{"compound": "KCuCO3", "space_group": "Cmce", "method": "DFT-r2SCAN", "elastic shear modulus [GPa]": 18, "modulus of elasticity [GPa]": 46}
{"compound": "BaCaSn2", "space_group": "Pmn21", "method": "DFT-r2SCAN", "average volume per atom [Å^3/atom]": 35}
{"compound": "sodium tungstate (Na2WO4)", "space_group": "Fd-3m", "system": "H_{i} defect", "method": "the study of a defect (r2SCAN, against HSE06's band edges)", "ΔEf of the defect at midgap under optimal growth conditions for its formation [eV]": 1.53}
{"compound": "LiCd2AlTe4", "space_group": "I-4", "method": "DFT-r2SCAN", "net magnetic moment μ [μB per atom]": 0.0}